Calculated properties

When a scandium atom occupying a silicon lattice site in 3C-SiC (3C polytype, charge 0, spin 1/2, about C3v symmetry, nucleus: C with 3 Si at 1.87 Å and 1 Sc at 2.17 Å, with the most spin) is calculated with r2SCAN on HSE06 geometries (remark: in a test radical the isotropic part was over 25% off the all-electron value), the carbon-13 contact hyperfine coupling is 93.4 MHz and the dipolar part of the ¹³C hyperfine interaction, (A∥ − A<sub>iso</sub>)/2 is 52.8 MHz.
When a pair made of a nitrogen atom occupying an oxygen lattice site and a gallium atom occupying an indium lattice site in c-In<sub>2</sub>O<sub>3</sub> (charge +3, C1 symmetry, local vibrational mode: the only one, mainly a stretch of O-N) is calculated with r2SCAN meta-GGA (remark: its lab check passed, but had no case like this), the harmonic frequency is 1425 cm^-1, the harmonic frequency ω with nitrogen-15 substituted for the defect's nitrogen-14 atom is 1399 cm^-1 and the harmonic vibrational frequency with ¹⁸O substituted for ¹⁶O at an O site 1.25 Å from the defect N atom is 1387 cm^-1.
We ran r2SCAN+rVV10//rev-vdW-DF2 on the reaction Cu(CF3C(O)CC(CF3)O)(hfac)* → Cu(hfac)* + CF3C(O)CC(CF3)O* on Al/Cu-terminated η2-CuAl(001) (axes b < c < a) (hfac: hexafluoroacetylacetonate) (remark: this method puts whole depositions too far uphill) and found that its ΔE of reaction with adsorbates at infinite separation is -0.52 eV.
When an unsupported (010) film with a thickness of 1.24 nm, made of TiSi<sub>2</sub> in Fddd (with a the shortest axis and c the longest, 18 atomic layers, both faces Si-terminated and cut 0.72 Å above the next Ti layer, with 4.9 F atoms/nm² adsorbed in an ordered layer on the top face, 300 K, current along [10-1]) is calculated with RPBE on rescaled r2SCAN geometries (remark: not checked against measurements), the ballistic conductance divided by width (G<sub>b</sub>/W) is 5.69 G₀/nm, the ballistic conductance per unit cross-sectional area is 0.353 ×10¹⁵ S/m², the bulk-normalized ballistic conductance per area is 0.614, the relative conductivity σ/σ<sub>bulk</sub> (constant-τ approximation, same τ for both) is 0.377 and the G<sub>bal</sub>/G<sub>bal</sub>,clean along the same crystal direction is 0.774.
We ran RPBE on AlAs in F-43m (in biaxial tension in (111), equal strains in the plane, free along its normal) and found that its mean in-plane Cauchy stress at a biaxial strain of 24% is 11.7 GPa and its mean in-plane Cauchy stress at a biaxial strain of 26% is 11.4 GPa.
We ran r2SCAN meta-GGA on Nb migration by the vacancy mechanism in Ti2CN in I41/amd (an ordered alloy, on Ti's site, paired with a vacancy of Ti) (remark: not checked against measurements) and found that its E<sub>b</sub>(solute–vacancy), with E<sub>b</sub> > 0 for attraction is 0.22 eV.
When polar orthorhombic (Pca21) HfO2 with Y on 6.25% of the cation sites and Nb on 6.25% of the cation sites ((001) film at 0% biaxial strain, one quasi-random Hf28Y2Nb2O64 cell, uniform polarization reversal with the polar and spacer layers swapping roles) is calculated with r2SCAN+rVV10, the transition-state cell volume normalized per cation site is 33.37 Å^3 and the computed bandgap energy (at the transition state) is 3.73 eV.
When an orthorhombic (Pca2_1) ZrO<sub>2</sub>(001) ferroelectric capacitor with W(110) electrodes at zero bias (8 cation planes thick, bcc W strained to fit the film, abrupt single-domain model, polarization counted from cubic fluorite, with 1/2 O removed and 1/2 F added for each outermost cation at its top interface, polarized away from the top interface) is calculated with TASK on r2SCAN+rVV10 geometries (remark: not checked against measurements), the E<sub>⊥</sub> in the film (normal to the film plane, negative if opposing P) is 3.1 MV/cm.
We ran LAK ΔSCF on r2SCAN geometries on an O atom (neighbours Ga at 1.85 Å (which has 3 O), Zn at 2.00 Å (4 O), Zn at 2.02 Å (4 O), Zn at 2.30 Å (4 O); 2.56 Å from the defect) at an O vacancy holding one H (charge +1; as H on metal; the missing O was bonded to 1 Ga and 3 Zn; nearest metals Ga at 1.7 Å, Zn at 2.0 Å, Zn at 2.3 Å, Zn at 2.4 Å and Zn at 3.4 Å) in a-Ga-Zn-O (cation ratio Ga:Zn = 1:5) (remark: not checked against measurements; a learned potential made the glass; without the cell's charged background, about 0.2 eV higher per unit of positive charge) and found that its ΔBE(O 1s) relative to the O mean in the defect-free film is 0.55 eV.
When NH<sub>3</sub>* dissociation into NH<sub>2</sub>* + H* on the Rh(211) surface at an acac coverage of 1.7 nm⁻² (1.78 nm² cell, acac: acetylacetonate) is calculated with RPBE//rev-vdW-DF2 (remark: the clean surface's cell may differ in width), the E<sub>TS</sub>(covered) − E<sub>TS</sub>(clean), both relative to the gas phase is 0.13 eV.
We ran r2SCAN meta-GGA on a pair made of a hafnium atom occupying a silicon lattice site and a boron atom occupying a silicon lattice site in β-Si<sub>3</sub>N<sub>4</sub> (charge -1) (remark: such values missed their lab check) and found that its initial-state N 1s core-level shift ΔE<sub>B</sub> with respect to the perfect crystal for the atom at 3.2 Å from the defect centre is -0.85 eV, its initial-state Si 2p core-level shift (CLS) in binding energy vs. pristine bulk, mean over 2 atoms 3.4 Å from the defect centre is -0.67 eV, its initial-state N 1s core-level shift ΔE<sub>B</sub> with respect to the perfect crystal for the atom at 3.6 Å from the defect centre is -0.81 eV and its initial-state Si 2p core-level shift (CLS) in binding energy vs. pristine bulk, mean over 2 atoms 4.2 Å from the defect centre is -0.61 eV.
We ran rev-vdW-DF2 on NbCl5 adsorbed on Si-terminated NbSi2(10-12) precovered with 13.7 Si per nm² (1.53 nm² cell) (remark: a ligand has nearly left the adsorbed molecule; the layer has a lower arrangement that the search missed) and found that its net QTAIM charge on the adsorbate is -0.68 e, its adsorbate-induced work function change is 0.37 eV and its ω<sub>max</sub> of the adsorbate (harmonic) is 401 cm^-1.
We ran r2SCAN meta-GGA on the hydrogen interstitial in cubic ZnS (charge -1, C2v symmetry, local vibrational mode: the highest of 3) and found that its fraction of the mode's kinetic energy localized on the defect's H atom is 0.99 and its angle between ⟨110⟩ and the displacement of the defect H atom is 0 °.
When an intact In–O bond close to the Al<sub>2</sub>O<sub>3</sub>/In<sub>0.5</sub>Ga<sub>0.5</sub>As(001) interface with cation termination (0.5 Å into the amorphous Al2O3 from interface 1, the upper cation-terminated (001) face of In0.5Ga0.5As against Al2O3, total charge 0, reaction: In-O + H2O → In-OH + H-O) is calculated with RPBE + transition-state theory with a kT/h prefactor (remark: one path at one site in one model; not checked against measurements), the log10(k<sub>forward</sub> [s⁻¹]), ZPE included, at 125 °C is 7.2 and the log10(k<sub>forward</sub> [s⁻¹]), ZPE included, at 400 °C is 9.7.
When He bound to the Ni vacancy in NiAl in Pm-3m (He next to 8 Al and 6 Ni) is calculated with RPBE on rescaled r2SCAN geometries (remark: not checked against measurements), the binding energy E<sub>b</sub> between the vacancy and the He interstitial (zero-point vibrations omitted, positive if binding is favourable) is 2.92 eV and the energy released when the vacancy captures an interstitial He atom (positive if exothermic, with r²SCAN zero-point correction) is 2.92 eV.
We ran PBEsol on r2SCAN+rVV10 geometries on In replacing Zn at the 180° (21-30) DW in wurtzite-phase ZnO (an IDB* with a kink every 2½ cells, whose step moves those kinks, charge +1, one defect per 89 Å² of wall) (remark: not checked against measurements; uncorrected for its images' field, which can attract the wall) and found that its defect–domain-wall binding energy (positive = attractive) is 0.026 eV and its magnitude of the defect energy difference between the two domains is 0.000 eV.
We ran rev-vdW-DF2//r2SCAN+rVV10 on the removal of one surface atom as SrF2(g) on SrO-terminated, hydroxylated and reconstructed tetragonal SrTiO<sub>3</sub>(001) surface with two-Sr-bridging OH and lattice OH, after uptake of 6.6 HF per nm² (1.21 nm² cell) (remark: not checked against measurements; a rebuilt layer, which a real surface needn't reach; an upper bound) and found that its minimum removal energy over the sites sampled, any ligands coming from the surface is 4.13 eV.
We ran DFT (PBEsol) on an unsupported (111) film with a thickness of 0.8 nm, made of Ni in Fm-3m (4 atomic layers) and found that its geometry-optimised interlayer separation (layers 1 and 2 from the top) is 1.973 Å, its geometry-optimised interlayer separation (layers 2 and 3 from the top) is 1.994 Å and its geometry-optimised interlayer separation (layers 3 and 4 from the top) is 1.973 Å.
We ran binary-encounter-Bethe (BEB) theory on G0W0 levels//ωB97X-D3(BJ) on gaseous Bi(OH)3 (name: trihydroxobismuth) (remark: this method missed its lab check) and found that its total electron ionization (EI) cross-section maximum is 10.4 Å².
We ran B3LYP-D4/C-PCM on the first intermediate in the aqueous cleavage of the Si-C bond of SiF3-CH2Cl (a cluster model of a low-k film, as made or after a plasma) by F⁻ (3 further explicit waters, etchant at 1 mol/L, associative path; at this point: adduct) and found that its interatomic distance r(Si-C) for the bond to the departing group is 1.888 Å.
When SiHCl<sub>3</sub>(a) → SiHCl<sub>2</sub>(a) + Cl(a) on Si-terminated Mo<sub>3</sub>Si(110) predosed to a coverage of 7.4 Br atoms/nm² (1.35 nm² cell) is calculated with harmonic transition-state theory on RPBE//rev-vdW-DF2 (remark: the barrier may be too high, as the path starts above the reactants' lowest state; the layer rearranges into a higher form than its reference, and a lower one may exist; a lower path may have been missed), the log10(s<sub>r</sub>) at 300 °C, with s<sub>r</sub> the reactive sticking coefficient without blocking by the layer is -37.2.
We ran LAK on r2SCAN geometries on Ga-site-doped GaSb (F-43m) with 5.5×10²⁰ B atoms per cm³ (3.12% of that sublattice) (periodic array of neutral dopants, at the undoped r2SCAN+rVV10 lattice, no spin-orbit coupling) (remark: not checked against measurements) and found that its relative conduction band velocity at E<sub>F</sub> assuming one electron per dopant (doped over undoped, with the dopant-array band-folding correction) is 0.98, its spectral weight retained by the unfolded CB at the energy that one electron per dopant would fill it to is 88 %, its B contribution to the conduction band at the energy reached by filling it with one electron per dopant is 3.3 % and its fraction of the conduction band on the replaced host atom prior to doping, at the filling level for one electron per dopant is 1.5 %.
We ran r2SCAN meta-GGA on a Ga atom (with a share of the trapped electrons; neighbours O at 1.94, 1.96 and 1.99 Å; nearest metal Zn at 2.49 Å; 2.6 Å from the defect) at interstitial H (charge -1; as a hydroxyl; nearest metals Ga at 2.4 Å, Ga at 2.5 Å, Ga at 2.5 Å, Ga at 2.6 Å and Zn at 2.6 Å) in a-Ga-Zn-O (cation ratio Ga:Zn = 5:1) (remark: a learned potential made the glass; metals trap two of the electrons; includes a lasting rearrangement of the glass) and found that its change in atomic-sphere s occupancy Δn<sub>s</sub> (same atom, with the defect minus without) is 0.15.
We ran HISS on N on O's site near the interface of amorphous HfO2 on amorphous InGaZn4O7 (0.8 Å into the amorphous InGaZn4O7 from interface 2, at a site bonded to 1 Hf + 1 In + 2 Zn) (remark: one site in one model; shallow levels aren't counted; includes a wider rearrangement of the stack; a more oxidized form may be more stable) and found that its lowest-formation-energy charge state with the Fermi level at the valence band edge of amorphous InGaZn<sub>4</sub>O<sub>7</sub> is 5 e and its thermodynamically stable charge state for E<sub>F</sub> at the a-InGaZn<sub>4</sub>O<sub>7</sub> CBM is -1 e.
When a-Ti<sub>48</sub>Al<sub>12</sub>O<sub>40</sub> (melt-quenched, atoms at rest) is calculated with LDA + Kubo-Greenwood on PBEsol geometries (remark: the same calculation in r2SCAN missed its lab check on glasses; the true value may be far higher, owing to localization; a learned potential made the glass), the residual resistivity is 293 μΩ·cm.
When the reaction Hf(NH3)Br2* → Hf(NH2)Br2* + H* on Hf/N-terminated HfN(100) is calculated with r2SCAN+rVV10//rev-vdW-DF2 (remark: this method puts whole depositions too far uphill), the ΔE of reaction with adsorbates at infinite separation is -1.34 eV.
We ran HSE06-D3(BJ)//r2SCAN+rVV10 on the etch step (*O)3SiF + HCl(g) → (*O)2SiClF + *OH (HCl breaking the Si-O back bond) on a-SiO<sub>2</sub> with 4.1 F atoms/nm² (at the Si that starts bonded to F at 1.56, O at 1.61, O at 1.62 and O at 1.64 Å, whose 1.64 Å bond breaks, 1.45 nm² cell) (remark: r2SCAN+rVV10 missed its lab check on barriers; one patch of a glass that a learned potential made; one site of one small amorphous model; the surface is metastable, as it has a lower form) and found that its E<sub>act</sub> (adsorbed reactants → TS) is 1.54 eV, its TS energy relative to isolated reactants is 1.22 eV, its backward barrier is 1.95 eV and its overall forward barrier (maximum energy rise between any two states in reaction order) is 1.54 eV.
When a shorted capacitor of polar (Pca21) Hf0.5Zr0.5O2 (001) between Ti-ended TiN(111) electrodes (8 cation planes thick, ordered alloy, rock-salt TiN strained to fit the film, abrupt single-domain model, polarization counted from cubic fluorite, with 1/2 O added and 1/2 H added for each outermost cation at its top interface, polarized away from the top interface) is calculated with LDA on r2SCAN+rVV10 geometries (remark: not checked against measurements; the film became distorted at an interface), the E<sub>⊥</sub> in the film (normal to the film plane, negative if opposing P) is -2.1 MV/cm.
We ran harmonic transition-state theory on optB88-vdW//rev-vdW-DF2 on the elementary step CH<sub>3</sub>OH* → CH<sub>2</sub>OH* + H* on PF<sub>3</sub>-covered Mo(110) with 3.6 preadsorbed PF<sub>3</sub> per nm² (1.12 nm² cell) (remark: the same calculation in rev-vdW-DF2 missed its lab check on clean surfaces' barriers) and found that its log10(k<sub>f</sub>/s⁻¹) at 200 °C is 4.9, its log10(k<sub>f</sub>/s⁻¹) at 300 °C is 6.2, its log10(k<sub>f</sub>/s⁻¹) at 400 °C is 7.1 and its log10 k<sub>b</sub> (s⁻¹ per site, unit coverages) at 300 °C is 2.7.
When thermal ALD of ZrSi2 on Si-terminated ZrSi2(021) (axes c < a < b) from Zr(CH3O)(MeCp)2(CH3), then SiHCl3, then H2 (doses: 10 Pa for 2 s then 100 Pa for 10 s then 100 Pa for 10 s, with 5 s purges) is calculated with a mean-field microkinetic model on RPBE//rev-vdW-DF2 (worse than guessing on published processes) (remark: this model missed its lab check; the model has no sink for the precursor's carbon, so any that stays limits growth; some by-products' volatility is assumed; saturation is unsure, as dense layers rebuild the surface; no growth of ZrSi2, with solid SiC favoured; that may be false, as this functional puts deposition too far uphill), the net Si growth per cycle at 300 °C is 0.00 atoms/nm², the net Zr growth per cycle at 300 °C is 0.00 atoms/nm², the net Si growth per cycle at 400 °C is 0.00 atoms/nm² and the net Zr growth per cycle at 400 °C is 0.00 atoms/nm².
When F on O's site in amorphous Ga-Zn oxide (Ga:Zn = 1:2) (mean over 4 sites with 1 Ga + 2 Zn around the defect's anion) is calculated with HSE06 hybrid DFT (remark: a learned potential made the glass; not checked against measurements; a lower hop is often missed; one hop doesn't show how mobile it is; the sites that gave a value needn't be typical), the lowest E<sub>m</sub> for one F hop, q = +1 is 1.95 eV.
We ran CCSD(T)//ωB97X-D3(BJ) on WO<sub>2</sub>Cl<sub>2</sub> + HF → WO(OH)Cl<sub>2</sub>F (addition, gas phase) (remark: not checked against measurements) and found that its enthalpy of reaction at 298 K is -43.4 kJ mol⁻¹.